1. MgLa2P2 in P4/mbm, (100) surface, 11.5 Å film: HSE06 theoretical band gap 0.0 eV
2. BeZnS2(010) in Cm, 5.4-Å-thick slab: PBEsol surface energy 0.6 J/m2
3. Bi2In2Te3S3 in Pm: r2SCAN50 theoretical band gap 2.6 eV
4. Ta3Si5C8 in Pm, Al substituting for Si (site 4 of 5), 1 in 10: r2SCAN substitution energy -0.9 eV
5. HgTl4S2(100) in P-1, 3.9-Å-thick slab: r2SCAN electron affinity 3.1 eV
6. Bi3GaS3TeSe2 in Pm: LDA (remark: doubtful: it includes the strain energy of another functional's geometry) energy of mixing from Bi3GaS3Te3 and Bi3GaS3Se3 in the Pm structure 3.755 meV/atom
7. Ti2Al in P63/mmc, neutral Ti on the Al site (TiAl), 36-atom supercell: PBEsol density of states within about 0.4 eV of the Fermi level 1.094 states/eV per atom
8. ordered W0.6Mo0.4SSe in Cm, 2D sheet, 2L: optB88-vdW (remark: doubtful) electron affinity 4.2 eV
9. BaPtBi3 in Pmn21, (010) surface, 19.6 Å film: vdW-DF3-opt2 density of states within about 0.2 eV of the Fermi level 0.462 states/eV per atom
10. Zr6FeAl2 in P-62m: revTPSS density of states within about 0.4 eV of the Fermi level 1.079 states/eV per atom
11. SnSO in P213: M05-2X median energy of the optical transitions 9.152 eV
12. Ti3Pt in Pm-3n, Lu substituting for Pt, 1 in 8: r2SCAN substitution energy 4.5 eV
13. Nb4V2C3, (10-10)-cut slab, approximately 9 Å in thickness, {11-20}-oriented with respect to the parent hexagonal axes: vdW-DF density of states within about 0.2 eV of the Fermi level 0.682 states/eV per atom
14. CuC4N2H4Cl2 in C2/m: r2SCAN+D3(BJ) (remark: doubtful) hole mass (harmonic mean over directions) 1.867 m_e
15. Au2AlGaS4 in I222: r2SCAN+D3(BJ) bulk modulus 33 GPa
16. CrAl8 in I4/mmm: r2SCAN volume 16 Å³/atom
17. RbLiPdF6 in P312: WC elastic constant C33 45.81 GPa, elastic constant C44 14.16 GPa, Poisson's ratio (Hill average) 0.320, longitudinal speed of sound in a polycrystal 3.579 km/s, transverse speed of sound in a polycrystal 1.843 km/s, elastic Debye temperature 242.1 K
18. ordered Pd5Se0.5S0.5 in P-1: MS-B86bl volume 15 Å³/atom
19. WMn2 in Fd-3m, neutral W-on-Mn antisite, 24-atom cell: r2SCAN mean outward shift of the defect site's first shell of neighbours 0.071 Å, largest shift of a host atom 0.071 Å
20. MnCo(10-10) in P-3m1, 8.5-Å-thick slab: PBEsol (remark: doubtful) density of states within about 0.2 eV of the Fermi level 1.393 states/eV per atom, spin polarisation near the Fermi level -3.47 %, largest spin moment on one atom 1.968 μB
21. Y3NiAl3Ge2 in P31m, Ga substituting for Ge, 1 in 6: r2SCAN+SOC density of states within about 0.4 eV of the Fermi level 0.414 states/eV per atom
22. HfTaSSe3 in P3m1, I-on-S substitution (IS), 1/4 substitution: HSE06+D3(BJ) (remark: doubtful: the average over energy may be far from the value at the Fermi level itself, and can even change the other way) density of states within about 0.4 eV of the Fermi level 0.246 states/eV per atom
23. Mg7Sn(100) in I4/mmm, 6.7-Å-thick slab: HSE06 (remark: doubtful: it includes the strain energy of another functional's geometry) surface energy 0.7 J/m2
24. CoPtNi2 in I-4m2: PBEsol net moment 0.8 μB/atom